DFT results

According to r2SCAN+rVV10 shifted to the HSE06 gap, PuTl$_{2}$S$_{3}$ (No. 11) has a principal refractive index at 589 nm (axis inclined 22° to c) of 2.96, a 589 nm refractive index along an indicatrix axis inclined at 17° to a of 3.04 and a n (E ∥ b, λ = 589 nm) of 3.71.
According to r2SCAN, ordered VW$_{1.5}$Mo$_{0.5}$ (No. 12) has a volume of 15.0 Å³ per atom.
At the r2SCAN+rVV10 level, ordered Sr$_{0.5}$Ca$_{0.5}$LaSe$_{2}$ (No. 10) shows a mean Bader charge on strontium atoms of 1.42 e, a mean Bader charge on calcium atoms of 1.46 e, a mean Bader charge on lanthanum atoms of 1.60 e and a mean Bader charge on selenium atoms of -1.52 e.
According to r2SCAN+rVV10, Sr3Pb3SnS8 (R-3m) has an energy offset between the first and second valence bands of 0.23 eV.